Formula & Space group & System & Method & Remark & Isotropic ²⁹Si hyperfine coupling a [MHz] & Axial ²⁹Si hyperfine coupling b (A∥ = a + 2b) [MHz] \\
\hline
diamond cubic Si & Fd-3m & In on Si's site next to interstitial Ni, charge 0, spin 1/2, about Cs symmetry, nucleus: Si with 4 Si at 2.36 Å, 5.89 Å from the atom with the most spin, mean of 2 alike & hybrid DFT (HSE06) & the isotropic part lacks core polarization & -15.3 & -2.34 \\